{"compound": "NiCo₈Cu₂", "space_group": "C2/m, #12", "method": "r2SCAN", "volume [Å³/atom]": 10.9}